Calculated properties

monoclinic Cd$_{8}$Si$_{8}$Sb$_{15}$Se (C2, no. 5) | HSEsol | density: 5.39 g/cm³ | energy above competing phases: 109 meV/atom
cubic AlRu$_{2}$Pa (Fm$\bar{3}$m, no. 225) | DFT (r2SCAN) | density: 11.12 g/cm³ | cohesive energy: 6.23 eV/atom | states at Fermi level: 0.492 per eV per atom
tetragonal Pd$_{9}$Ti$_{2}$Tm (P4/mmm, no. 123), (0 0 1) surface | DFT (r2SCAN) | adsorption energy of H by r2SCAN: -0.72 eV
cubic AuSr$_{2}$Sb (Fm$\bar{3}$m, no. 225) | DFT (r2SCAN) | magnetic moment: 0.0 μB/atom
hexagonal Sn$_{3}$Zr$_{5}$ (P6$_{3}$/mcm, no. 193), (11$\bar{2}$2) surface | DFT (LDA) | work function: 4.1 eV
Y2ZnAl3 (R-3m) | DFT (r2SCAN) | bulk modulus: 82 GPa
GaVO4 (Cmcm), (112) surface | r²SCAN+U+rVV10 | surface energy: 0.8 J/m2
cubic CuLiTe (F$\bar{4}$3m, no. 216) | r²SCANh | calculated least direct gap: 2.14 eV | calculated band gap with spin-orbit coupling: 1.79 eV | density: 5.81 g/cm³ | energy above competing phases: -3 meV/atom
MgZnSnO4 (P4122), put: donor, on: cation, density: saturated, kelvin: 300, level: hse06-edges | py-sc-fermi, on r²SCAN's energies with HSE06's band edges | log10 of the free electrons per cm³ at 300 K: 15.3 | log10 of the dissolved donor atoms per cm³: 18.9 | Fermi level at 300 K, below the conduction-band bottom: 0.20 eV
monoclinic In$_{20}$Au$_{3}$FeSe$_{32}$ (C2, no. 5) | r²SCAN+rVV10 (remark: the magnetic order is undecided) | largest atomic moment: 3.07 μB | magnetisation: 0.02 T | size of the spin polarisation at Fermi level: 64 % | lead of parallel spins over the best other order: -1 meV per magnetic atom
tetragonal ZnIr$_{3}$Sc$_{4}$ (I4/mmm, no. 139), (1 0 2) surface | DFT (r2SCAN) | work function: 3.4 eV
monoclinic IrCs$_{4}$O$_{4}$ (C2/m, no. 12) | r²SCAN+rVV10 | volume: 24 Å³/atom
trigonal Ga$_{2}$Sb$_{2}$Te$_{5}$ (P$\bar{3}$m1, no. 164) | rev-vdW-DF2 | volume: 30 Å³/atom
rhombohedral MoTi$_{15}$S$_{32}$ (R$\bar{3}$m, no. 166), NSP calculation | r²SCANh | volume: 20 Å³/atom
trigonal Al$_{2}$Pt$_{2}$MgLi (P$\bar{3}$m1, no. 164) | DFT (r2SCAN) | shear modulus: 73 GPa | Young's modulus: 184 GPa
monoclinic Zr$_{4}$GeTe$_{5}$ (C2/m, no. 12) | r²SCAN+rVV10 | magnetic moment: 0.0 μB/atom